Computed values

When monoclinic Au$_{4}$SnPbSb$_{4}$ (gold tin lead antimonide) (C2/m) is calculated with AM05 (remark: doubtful: it includes the strain energy of another functional's geometry), the mixing energy relative to Au$_{2}$SnSb$_{2}$ and Au$_{2}$PbSb$_{2}$ in the R$\bar{3}$m structure is 0.923 meV per atom.